First-principles data

CoPtAl₂ in P2₁, No. 4, ε_[100] = +1.5%, uniaxial by GGA-PBEsol => net magnetic moment μ 0.16 μB/atom
GeIrF₆ in P3̄, No. 147 by MS-B86bl => net magnetic moment μ 0.04 μB/atom
GdNiO₂ in R3̄m, No. 166 by HSE => net magnetic moment μ 1.50 μB/atom
Fe₁₀Si in C2/m, No. 12, magnetic moments reversed on every other (010) plane by mBEEF => net magnetic moment μ 0.00 μB/atom
Co₈InSiAl₆ in Fmmm, No. 69, magnetic moments reversed on every other (010) plane by GGA-PBEsol (remark: doubtful) => net magnetic moment μ 0.00 μB/atom
Pb₂CrWO₆ in Fm3̄m, No. 225, ε_[110] = -0.8%, uniaxial by r²SCAN => net magnetic moment μ 0.20 μB/atom
Mg2Mn2S3Se in C2/m by GGA-PBEsol => net magnetic moment μ 0.00 μB/atom
MgCrF₅ in C2/c, No. 15, fixed MnCrF₅ cell by vdW-DF-C09 => net magnetic moment μ 0.43 μB/atom